First-principles data

amorphous Ga-Zn oxide (Ga:Zn = 5:1), Ga atom (neighbours O at 1.79, 1.79 and 1.83 Å; nearest metal Ga at 2.73 Å; 1.98 Å from the defect) at an O vacancy holding one H (charge 0; as H on metal; the missing O was bonded to 2 Ga and 1 Zn; nearest metals Ga at 1.8 Å, Ga at 2.0 Å, Zn at 2.4 Å, Ga at 3.1 Å and Ga at 3.1 Å) by HSE06 on r2SCAN geometries (remark: not checked against measurements; a learned potential made the glass; this method's Ga and In couplings were 30 to 70% too small in two measured radicals; the isotropic part lacks core polarization; this form is never the stable one in HSE06) → isotropic ⁶⁹Ga hyperfine coupling 524 MHz, principal ⁶⁹Ga hyperfine value (smallest in size) 463 MHz, principal ⁶⁹Ga hyperfine value (middle in size) 466 MHz, principal ⁶⁹Ga hyperfine value (largest in size) 643 MHz
a-InGaZnO4 (cooling rate 270 K/ps), Ga atom (neighbours O at 1.80, 1.81 and 1.90 Å; nearest metal Ga at 2.83 Å; 1.53 Å from the defect) with the most spin in its sphere at an O vacancy (charge +1; the missing O was bonded to 1 In and 2 Ga; nearest metals Ga at 1.5 Å, Ga at 1.7 Å, In at 2.4 Å, In at 3.4 Å and In at 3.7 Å) by LAK on r2SCAN geometries (remark: not checked against measurements; a learned potential made the glass; the isotropic part lacks core polarization; this form is never the stable one in HSE06) → isotropic ⁶⁹Ga hyperfine coupling 1266 MHz, principal ⁶⁹Ga hyperfine value (smallest in size) 1202 MHz, principal ⁶⁹Ga hyperfine value (middle in size) 1207 MHz, principal ⁶⁹Ga hyperfine value (largest in size) 1388 MHz
amorphous Ga2O3, Ga atom (neighbours O at 1.89, 1.90, 1.94, 1.95 and 1.95 Å; nearest metal Ga at 2.89 Å; 4.93 Å from the defect) at an O vacancy (charge +1; the missing O was bonded to 3 Ga; nearest metals Ga at 1.8 Å, Ga at 1.9 Å, Ga at 2.2 Å, Ga at 3.4 Å and Ga at 3.5 Å) by r²SCAN (remark: not checked against measurements; a learned potential made the glass; this method's Ga and In couplings were 30 to 70% too small in two measured radicals; the isotropic part lacks core polarization; this form is never the stable one in HSE06) → isotropic ⁶⁹Ga hyperfine coupling 49.2 MHz, principal ⁶⁹Ga hyperfine value (smallest in size) 46.9 MHz, principal ⁶⁹Ga hyperfine value (middle in size) 47.2 MHz, principal ⁶⁹Ga hyperfine value (largest in size) 53.6 MHz